## In2AlGa2P4As (Cm)
PET-OMAD-S (machine-learned potential) results
polycrystalline longitudinal elastic wave velocity v_l: 5.162 km/s
transverse acoustic velocity v_T in polycrystalline form: 2.830 km/s
Debye temperature derived from elastic moduli: 332.1 K

## HfZrW4 (F-43m)
MACE-MPA-0 (machine-learned potential) results
polycrystalline longitudinal elastic wave velocity v_l: 4.936 km/s
transverse acoustic velocity v_T in polycrystalline form: 2.467 km/s
Debye temperature derived from elastic moduli: 310.7 K

## NaAg3ZrS4 (P-43m)
r²SCAN results
polycrystalline longitudinal elastic wave velocity v_l: 3.563 km/s

## Mg3TaTi2Os6 (Cmmm)
PBEsol results
polycrystalline longitudinal elastic wave velocity v_l: 4.796 km/s
transverse acoustic velocity v_T in polycrystalline form: 2.593 km/s
Debye temperature derived from elastic moduli: 350.5 K

## Rb₂KNaPb₄Sb₄ (Cm)
r²SCAN results
polycrystalline longitudinal elastic wave velocity v_l: 2.506 km/s
transverse acoustic velocity v_T in polycrystalline form: 1.421 km/s
Debye temperature derived from elastic moduli: 139.5 K

## NbVCrCo (I4/mmm)
r²SCAN results
remark: doubtful
polycrystalline longitudinal elastic wave velocity v_l: 5.692 km/s
transverse acoustic velocity v_T in polycrystalline form: 2.764 km/s
Debye temperature derived from elastic moduli: 387.6 K

## HfNb₂Ir₉ (P3̄m1)
PBEsol results
polycrystalline longitudinal elastic wave velocity v_l: 5.565 km/s
transverse acoustic velocity v_T in polycrystalline form: 3.239 km/s
Debye temperature derived from elastic moduli: 436.0 K

## Co₆Cu (C2/m)
r²SCAN results
polycrystalline longitudinal elastic wave velocity v_l: 6.035 km/s
transverse acoustic velocity v_T in polycrystalline form: 3.219 km/s
Debye temperature derived from elastic moduli: 482.9 K

## Al₅InGa₂P₂As₆ (Cm)
PET-MAD-S 1.6+D3(BJ) (machine-learned potential) results
polycrystalline longitudinal elastic wave velocity v_l: 5.468 km/s
transverse acoustic velocity v_T in polycrystalline form: 3.092 km/s
Debye temperature derived from elastic moduli: 362.2 K

## cubic double perovskite strontium nickel molybdate
MACE-MPA-0 (machine-learned potential) results
polycrystalline longitudinal elastic wave velocity v_l: 6.646 km/s
transverse acoustic velocity v_T in polycrystalline form: 3.683 km/s
Debye temperature derived from elastic moduli: 523.3 K

## La₂Pd₆B (R3̄m)
SevenNet-0 (machine-learned potential) results
remark: doubtful: it relaxed to a cell whose proportions differ from the given one's by over 8%
polycrystalline longitudinal elastic wave velocity v_l: 4.128 km/s
transverse acoustic velocity v_T in polycrystalline form: 1.558 km/s
Debye temperature derived from elastic moduli: 202.3 K

## Y₆MgZn₃Ga₂ (Cm)
PBEsol results
polycrystalline longitudinal elastic wave velocity v_l: 4.519 km/s
transverse acoustic velocity v_T in polycrystalline form: 2.549 km/s
Debye temperature derived from elastic moduli: 299.1 K